r2SCAN+rVV10 predicts that the added Al atom (originally bonded to 5 F) carrying 2 acnac (the surface has 2 F fewer; acnac = 4-iminopent-2-en-2-olate) on α-AlF3(01-12) decorated with a single added AlF3 unit (1.92 nm² supercell) has a Bader charge of the Al atom of 2.61 e, a total ligand charge from Bader analysis of -1.60 e, an outward shift of the Al atom of 0.70 Å, a shortest bond distance from the Al atom to the surface of 1.80 Å and a number of surface bonds retained by the Al atom of 2.